DFT results

Ba8Nb7O24 (space group P3m1) | DFT-r2SCAN (remark: the magnetic order is undecided) | magnetization M: 0.0 μ_B/atom
L12 Cu3Au(111) surface (space group Pm-3m) | RPBE (remark: on (111), S next to Cu, H to Au and Cu) | RPBE dissociative adsorption energy of H2S (adjacent fragments): 0.00 eV
Ba3SnO4(210) surface (space group Pnma) | DFT-r2SCAN | ionization energy: 2.3 eV
Na2NiSiO4 (space group Pc) | r2SCAN+U | B_0: 85 GPa
CuNb2Te4 (space group P21/m) | r2SCAN+rVV10 | Wulff-averaged surface energy: 0.36 J m-2 | proportion of the equilibrium particle surface occupied by the dominant facet type: 56 % | Wulff shape flatness: 2.6 | crystal elongation from the Wulff construction: 1.19 | sphericity Ψ of the equilibrium particle shape: 0.75 | E_f of a 5 nm nanoparticle: -0.352 eV per atom
Ho5CoBi2 (space group Pnma) | r2SCAN+rVV10 (remark: 4f moments left out) | magnetization M: 0.0 μ_B/atom
ruthenium tetraboride (space group Pnnm) | r2SCAN+rVV10 | B_0: 276 GPa
YbAgS2 (space group I41/amd), (211) surface | r2SCAN+rVV10 | E_vac − E_F: 5.3 eV
DyCd3 (space group Cmcm) | DFT-r2SCAN | mean E_vac for a set of vacancies: 1.14 eV
SbSiTe3(0001) surface (space group R-3), against: water | r2SCAN+rVV10 | ionization potential (semilocal DFT): 4.72 eV | electron affinity χ from a semilocal functional: 4.00 eV
Cs3Bi7Se12 (space group Cm), neutral V_Se defect | r2SCAN+rVV10 | vacancy-induced change in total magnetic moment: 0.00 Bohr magnetons
Ca7Ga3N2(021) surface (space group Cmmm) | DFT-r2SCAN | surface energy σ: 0.8 J m-2